DFT results

Formula	Case	Theory	Remark	Polarisation-induced change in mean electron barrier Δφn (both interfaces, up state minus down state) [eV]	Energy difference between polarization states (up minus down) [J m-2]
Mo(110)/w-Al0.67Sc0.33N(0001)/Mo(110) capacitor in short circuit	8 cation planes thick, ordered alloy with zigzag chains of the rarer cation, bcc Mo strained to fit the film, single domain, with In in place of all the outermost cations at its top interface	LDA on r²SCAN+rVV10 geometries	not checked against measurements; an interface reacted	-0.38	-0.52